Simulation summary

compound  symmetry  case  theory  remark  result
TaSi2 (tantalum disilicide)  P6222  complex of one Si atom on an Ta site and one Ta vacancy  r2SCAN  not checked against measurements; a lower path may exist  migration volume (along c) 11.8 Å³; Vineyard attempt frequency (along c) 14 THz; magnitude of the saddle's imaginary frequency (along c) 1.8 THz
Al2Y  Fd-3m  Al vacancy  r2SCAN  not checked against measurements  migration volume 3.0 Å³; Vineyard attempt frequency 7.7 THz; magnitude of the saddle's imaginary frequency 4.3 THz
PdSi (palladium monosilicide)  Pnma  V_Pd-V_Si divacancy  r2SCAN  not checked against measurements; a lower path may exist  migration volume (along b) -5.0 Å³; Vineyard attempt frequency (along b) 410 THz; magnitude of the saddle's imaginary frequency (along b) 2.0 THz
Al3Ni  Pnma  aluminum self-interstitial  r2SCAN  not checked against measurements; its lowest form is Al on Ni's site plus Ni interstitial  migration volume (along b) 0.2 Å³; Vineyard attempt frequency (along b) 8.6 THz; magnitude of the saddle's imaginary frequency (along b) 1.6 THz
LaSi2 (lanthanum disilicide)  I41/amd  lanthanum self-interstitial  r2SCAN  not checked against measurements; its lowest form is La on Si's site plus Si interstitial; a lower path may exist  migration volume (in the basal plane) -0.3 Å³; Vineyard attempt frequency (in the basal plane) 66 THz; magnitude of the saddle's imaginary frequency (in the basal plane) 0.7 THz
Pt2Al3  P-3m1  V_Pt-V_Al divacancy  r2SCAN  not checked against measurements; a lower path may exist  migration volume (along c) -7.1 Å³; magnitude of the saddle's imaginary frequency (along c) 1.5 THz
RhAl (rhodium aluminide)  Pm-3m  complex of one Al atom on an Rh site and one Rh vacancy  r2SCAN  not checked against measurements  migration volume 7.5 Å³; Vineyard attempt frequency 90 THz; magnitude of the saddle's imaginary frequency 3.9 THz
NbSi2 (niobium disilicide)  P6222  niobium vacancy  r2SCAN  not checked against measurements; a lower path may exist  migration volume (along c) 9.3 Å³; Vineyard attempt frequency (along c) 45 THz; magnitude of the saddle's imaginary frequency (along c) 1.3 THz
Ni5Al3  Cmmm  complex of one Al atom on an Ni site and one Ni vacancy, cell chosen so that a < b  r2SCAN  not checked against measurements  migration volume (along c) 4.3 Å³; Vineyard attempt frequency (along c) 12 THz; magnitude of the saddle's imaginary frequency (along c) 4.3 THz
Al3Hf  I4/mmm  complex of one Al atom on an Hf site and one Hf vacancy, tetragonal D0_22-ordered, space group I4/mmm (No. 139)  r2SCAN  not checked against measurements; its lowest form is 2 × Hf vacancy plus Al interstitial  migration volume (along c) 6.9 Å³; magnitude of the saddle's imaginary frequency (along c) 3.2 THz
Zr3Al  Pm-3m  complex of one Al atom on an Zr site and one Zr vacancy  r2SCAN  not checked against measurements  migration volume -0.1 Å³; Vineyard attempt frequency 34 THz; magnitude of the saddle's imaginary frequency 1.8 THz
Ni3Si (trinickel silicide)  Pm-3m  nickel self-interstitial  r2SCAN  not checked against measurements; uses lower magnetic states in which it wasn't relaxed  migration volume 0.6 Å³; Vineyard attempt frequency 2.0 THz; magnitude of the saddle's imaginary frequency 2.2 THz